Computed values

- Bi8K3Rb in P-4m2: r²SCAN+D3(BJ) (remark: doubtful: it includes the strain energy of another functional's geometry) mixing energy relative to KBi2 and RbBi2 in the Fd-3m structure 0.794 meV atom⁻¹